| crystal | case | theory | remark | result |
|---|---|---|---|---|
| amorphous SiO2 with 4.1 OH per 100 Å² of surface | reaction C5H15N2OSi* + H* → C5H16N2OSi at a full inhibitor layer of tris(dimethylamino)(methyl)silane (bound by SiMe(NMe2)3 + H* → SiC5H15N2* + C2H7N; 1.4 per nm²), 1.45 nm² cell | transition-state theory on HSE06-D3(BJ)//r2SCAN+rVV10 | r2SCAN+rVV10 missed its lab check on layers' densities and losses; no saddle was found; one patch of a glass that a learned potential made; the slab has a lower form; with estimated vibrations | common logarithm of the net per-site reaction rate in s⁻¹ at 150 °C, competition from other reactions ignored -39.6; common logarithm of the net per-site reaction rate in s⁻¹ at 250 °C, competition from other reactions ignored -28.2; common logarithm of the net per-site reaction rate in s⁻¹ at 350 °C, competition from other reactions ignored -20.5; common logarithm of the net per-site reaction rate in s⁻¹ at 450 °C, competition from other reactions ignored -15.0 |
| amorphous Si3N4 with 4.3 NH2 and 4.3 NH per 100 Å² of surface | reaction [C6H5S]* + MoCl5 → Cl* + [C6H5S]MoCl4 at a full inhibitor layer of benzenethiol (bound by PhSH + NH2* → C6H5S* + NH3; 3.4 per nm²), 1.16 nm² cell, gas at 10 Pa | transition-state theory on rev-vdW-DF2//r2SCAN+rVV10 | not checked against measurements; from a constrained structure, not a true saddle; its edge-sharing tetrahedra may be unusually reactive; one patch of a glass that a learned potential made; the slab has a lower form; with estimated vibrations | common logarithm of the net per-site reaction rate in s⁻¹ at 250 °C, competition from other reactions ignored -10.2; common logarithm of the net per-site reaction rate in s⁻¹ at 400 °C, competition from other reactions ignored -8.4; common logarithm of the net per-site reaction rate in s⁻¹ at 550 °C, competition from other reactions ignored -7.2 |
| pristine Cu(111) | reaction RuO4 → RuO3* + O* at a full inhibitor layer of HCOOH (bound by HCOOH → CHO2* + ½ H2; 6.7 per nm²), less one molecule per cell,, 1.48 nm² cell, gas at 10 Pa | transition-state theory on rev-vdW-DF2//r2SCAN+rVV10 | not checked against measurements; from a constrained structure, not a true saddle; its electronic state is in doubt; the inhibitors move aside, over an unknown barrier; the product can fall back, so it assumes a further step that takes 1 s; with estimated vibrations | common logarithm of the net per-site reaction rate in s⁻¹ at 150 °C, competition from other reactions ignored 0.2; common logarithm of the net per-site reaction rate in s⁻¹ at 250 °C, competition from other reactions ignored 0.3; common logarithm of the net per-site reaction rate in s⁻¹ at 350 °C, competition from other reactions ignored 0.4 |
| clean TiN(100) | reaction Ru(EtCp)2 → C14H17Ru* + H* (by C-H scission, on the surface's metal atoms; Ru(EtCp)2 = bis(ethylcyclopentadienyl)ruthenium) at a full inhibitor layer of butylphosphonic acid (bound by BuPO3H2 → PC4H10O3* + ½ H2; 5.6 per nm²), 1.78 nm² cell, gas at 10 Pa | transition-state theory on optB88-vdW//r2SCAN+rVV10 | not checked against measurements; a surface atom is drawn up, over an unknown barrier; from a constrained structure, not a true saddle; its electronic state is in doubt; the final products' energy is unknown; with estimated vibrations | common logarithm of the net per-site reaction rate in s⁻¹ at 150 °C, competition from other reactions ignored -110.2; common logarithm of the net per-site reaction rate in s⁻¹ at 250 °C, competition from other reactions ignored -89.3; common logarithm of the net per-site reaction rate in s⁻¹ at 350 °C, competition from other reactions ignored -75.1 |